{"formula": "Si (silicon)", "sg": "Fd-3m", "case": "interstitial magnesium atom at a 90° Shockley partial dislocation, Burgers vector 1/6⟨112⟩, line along ⟨110⟩, glide plane (111), core structure: glide set, with the single-period reconstruction, one defect per 15.4 Å of line", "xc": "r²SCAN", "shortest interatomic distance to Mg at the core in charge state +1 [Å]": 2.67, "net atomic charge of Mg at the dislocation core from Löwdin population analysis, charge state +1 [e]": 1.44, "Hirshfeld magnetic moment of Mg at the dislocation core in charge state +1 [Bohr magnetons]": 0.12, "distance of the lowest-energy site from the dislocation core centre, charge state +1 [Å]": 3.2, "excess Voronoi cell volume in the defect-free core at its preferred segregation site (charge state +1) [%]": 0.9}